With r²SCAN, we obtain for Ag2La3N [Cmmm] a formation energy of -0.67 eV per atom. With r2SCAN+rVV10, we obtain for SnPu3Cs3S8 [R-3m] a formation energy of -1.66 eV per atom. With r2SCAN+rVV10, we obtain for AgGe2Te4 [P-42m] a formation energy of 0.02 eV per atom. With r²SCAN, we obtain for Tl3Ca7N2 [Cmmm] a formation energy of -0.76 eV per atom. With r²SCAN, we obtain for Ga2Au2AgCa [P-3m1] a formation energy of -0.49 eV per atom. Calculations on InRh5V4 [P4/mmm] with r²SCAN yield a formation energy of -0.41 eV per atom. With r²SCAN, we obtain for NiHf2Sb [P21/m] a formation energy of -0.56 eV per atom. Calculations on PtNi4V [F-43m] with r²SCAN yield a formation energy of -0.17 eV per atom. Calculations on AuAgC4S4O12F12 [C2/c] with r2SCAN+rVV10 yield a formation energy of -1.36 eV per atom. Calculations on ZnMnCr2 [P4mm] with r²SCAN yield a formation energy of -0.01 eV per atom. Calculations on WNa2S4 [I-42m] with r2SCAN+rVV10 yield a formation energy of -0.93 eV per atom. Calculations on SnGa3Ag4Ca2 [P-4m2] with r²SCAN yield a formation energy of -0.28 eV per atom. With r²SCAN, we obtain for SnIn2Rh2NiLa3 [Amm2] a formation energy of -0.77 eV per atom. Calculations on KCu(HSeO3)2Cl [P2/c] with r2SCAN+U yield a formation energy of -1.15 eV per atom. With r2SCAN+rVV10, we obtain for CeTl2GeSe4 [P2/m] a formation energy of -0.91 eV per atom. With r²SCAN, we obtain for Ag6SrBa5 [Cmmm] a formation energy of -0.23 eV per atom. With r²SCAN, we obtain for CrInZnSe4 [Imma] a formation energy of -0.77 eV per atom. Calculations on Pt3Ni5Fe4 [P-1] with r²SCAN yield a formation energy of -0.16 eV per atom. Calculations on Al [R-3m] with r²SCAN yield a formation energy of 0.02 eV per atom. Calculations on MoMnF5 [C2/c] with r2SCAN+U yield a formation energy of -2.82 eV per atom. Calculations on CdNaKTe2 [I-4m2] with r2SCAN+rVV10 yield a formation energy of -0.92 eV per atom. Calculations on C12H8F2OS [P-1] with r2SCAN+rVV10 yield a formation energy of -0.19 eV per atom. With r²SCAN, we obtain for IrNi8Sc3 [R3m] a formation energy of -0.41 eV per atom. With r²SCAN, we obtain for InTiHfC [P-3m1] a formation energy of -0.78 eV per atom. Calculations on Ta2FeSi2 [C2/m] with r²SCAN yield a formation energy of -0.49 eV per atom. With r²SCAN, we obtain for AlV8Ta3 [R3m] a formation energy of -0.08 eV per atom. With r²SCAN, we obtain for Ca3MgGa [Pm-3m] a formation energy of -0.21 eV per atom. With r²SCAN, we obtain for Al3Nb4Ti2C3 [C2/c] a formation energy of -0.68 eV per atom. Calculations on PtK2TeS [Imm2] with r2SCAN+rVV10 yield a formation energy of -0.98 eV per atom. Calculations on AlYLi2Ge2 [Pmc21] with r²SCAN yield a formation energy of -0.59 eV per atom. Calculations on VMgBr4 [P2/m] with r2SCAN+U+rVV10 yield a formation energy of -1.46 eV per atom. Calculations on MnRuRhSn [F-43m] with r²SCAN yield a formation energy of -0.40 eV per atom.